Compound & Space group & Theory & Remark & E$_{form}$ [eV/atom] & measured \\
\hline
Ca$_2$IInO$_6$ & R3, No. 146 & BLYP & doubtful: it includes the strain energy of another functional's geometry & -1.52 & - \\
ordered In$_{0.2}$Al$_{0.8}$N & R-3m, No. 166 & SCAN+rVV10 & - & -1.15 & - \\
CGe$_8$Pb & R3m, No. 160 & DFT (PBEsol) & - & 0.39 & - \\
NiAlSb & F-43m & SCAN & - & -0.42 & - \\
Au$_4$Ba$_2$CdMgZn$_2$ & C222, No. 21 & optPBE-vdW & - & -0.60 & - \\
Ca$_2$O$_3$Zn & Pnma, No. 62 & r2SCAN+D3(BJ)-ATM & - & -2.69 & - \\
CaCuZn & Imma & DFT-LDA & - & -0.18 & - \\
Ag$_2$SnZn & I-4m2, No. 119 & optB88-vdW & - & 0.11 & - \\
As$_2$BGa$_2$InP$_2$ & Cm, No. 8 & hybrid DFT (HSE06) & - & -0.22 & - \\
AsF$_2$O$_6$PSe & P3, No. 143 & rVV10 & - & -1.50 & - \\
IrNiSi$_2$ & Pmn2$_1$, No. 31 & DFT (PBEsol) & - & -0.68 & - \\
Hg$_2$S$_4$SeZn$_3$ & R3m, No. 160 & mBEEF & doubtful: it includes the strain energy of another functional's geometry & -0.54 & - \\
CaH$_2$MgN$_2$ & Pnnm, No. 58 & SOGGA & - & -0.69 & - \\
Cu$_3$In & Pm-3m, No. 221 & PET-OMAD-S (machine-learned potential) & - & 0.02 & - \\
Mg$_3$S$_4$Se$_2$Sn$_3$ & P3m1, No. 156 & mBEEF & doubtful: it includes the strain energy of another functional's geometry & -0.85 & - \\
NaS$_2$TlZn & C2/m, No. 12 & BEEF-vdW & - & -0.80 & - \\
BeMgO$_4$Zn$_2$ & P3m1, No. 156 & SevenNet-0 (machine-learned potential) & - & -1.97 & - \\
Cd$_5$Pt & Cmmm, No. 65 & SevenNet-l3i5 (machine-learned potential) & - & -0.12 & - \\
Au$_3$NPd & Pm-3m, No. 221 & DFT (r2SCAN) & - & 0.61 & - \\
ZnCu3 & Fm-3m & hybrid DFT (HSE06) & - & -0.06 & ZnCu3 (phase not stated): formation enthalpy = -30.1 kJ/mol, or -0.0781 eV/atom (298 K) \\
B3P2N & P3m1 & PET-OMAD-S (machine-learned potential) & - & -0.37 & - \\
Si$_6$TiZr$_2$ & C222, No. 21 & vdW-DF2 & - & -0.14 & - \\
Cs$_2$F$_6$RbRh & R-3, No. 148 & DFT-LDA & doubtful: it includes the strain energy of another functional's geometry & -2.58 & - \\
BaBrSe & Immm, No. 71 & DFT (r2SCAN) & - & -2.14 & - \\
Cd3ZnS4 & Pmm2 & MACE-MPA-0 (machine-learned potential) & - & -0.68 & - \\
TaNiAs & P63/mmc & DFT (r2SCAN) & - & -0.29 & - \\
GaIr$_2$Ti & I4/mmm, No. 139 & MS1 & - & -0.85 & - \\
La3LuAg4O4 & I4mm & DFT (r2SCAN) & - & -2.12 & - \\
ordered BaSe$_{1.5}$S$_{0.5}$ & P1, No. 1 & SCAN & doubtful: it includes the strain energy of another functional's geometry & -1.61 & - \\
MoRhW$_6$ & Cmmm, No. 65 & PET-MAD-S 1.6 (machine-learned potential) & - & 0.05 & - \\
As4Se3SCl4 & Cm & optB88-vdW & doubtful: it includes the strain energy of another functional's geometry & -0.47 & - \\
SrRu3Ga2 & P6/mmm & hybrid DFT (HSE06) & doubtful & -0.20 & - \\